Simulation summary

| Formula | Symmetry | System | Functional | Remark | Atomic volume [Å3/atom] |
|---|---|---|---|---|---|
| Mg2SSe | P-4m2 | +1.2% strain applied along the [001] axis | PBEsol | - | 24.3 |
| CsKTa2O6 | Fm-3m | - | PBEsol | - | 13.3 |
| CaAlSnH | P3m1 | - | r2SCAN+D3(BJ) | - | 20.2 |
| Ca2CuO2I | R-3m | - | PBEsol | - | 20.1 |
| Ga4SnAs2Se | I-42m | - | vdW-DF-cx | - | 24.8 |
| CuSc4C2S | P-6m2 | - | PET-OMat-S (machine-learned potential) | - | 15.7 |
| Al3NPAs | P3m1 | +2% uniaxial strain along [1-100] | PET-OMAD-S (machine-learned potential) | - | 17.6 |
| Cd3ZnO4 | P-43m | (110)-plane biaxial strain: +0.5% | HSE06 | - | 15.2 |
| Li2MgBr4 | Cmmm | - | HSE06 | - | 23.9 |
| BaSe2S | Cc | - | LDA | doubtful: it relaxed to a cell whose proportions differ from the given one's by over 8% | 28.8 |
| CaYRh2 | Fm-3m | - | PBEsol | - | 19.0 |
| Sc2Zr2FeRuCo2 | I4mm | -1.2% biaxial strain in the (001) plane | r2SCAN | - | 15.6 |
| ScRhPtAu | Pmmm | - | HSE06 | - | 15.9 |
| MgCuGa | P-62m | - | r2SCAN+SOC | - | 15.9 |
| AgTlSSe | I2_12_12_1 | - | r2SCAN | - | 27.4 |
| Ag2HgSiS2Se2 | C2 | - | B3LYP+SOC | - | 25.5 |